SrFeCoP₂ (space group I4̄m2, no. 119); r2SCAN; mean Bader basin volume (Sr) 17.9 Å³; mean Bader basin volume (Fe) 11.4 Å³; mean Bader basin volume (Co) 11.7 Å³; mean Bader basin volume (P) 20.3 Å³
ZnNiGeO₄ (space group Cmcm, no. 63); r2SCAN+U; electrons per atom (filled shells, Zn 3d) 9.9; band centre from the valence band top (filled shells, Zn 3d) -4.80 eV; electrons per atom (filled shells, Ni 3d) 8.2; band centre from the valence band top (filled shells, Ni 3d) -2.42 eV; electrons per atom (filled shells, Ge 4s) 0.5; band centre from the valence band top (filled shells, Ge 4s) -7.60 eV
KMgCrF6 (space group P-31c); r2SCAN+U; electron mass (in the ab plane) 21 m_e
SrNbSbO₆ (space group P3̄1c, no. 163); r2SCAN; quadrupole coupling size (Nb) 31.8 MHz; highest NQR line (Nb) 5.30 MHz; field gradient Vzz (Sb) 0.94 ×10²¹ V/m²; field gradient's asymmetry (Sb) 0.00; quadrupole coupling size (Sb) 12.3 MHz; highest NQR line (Sb) 3.70 MHz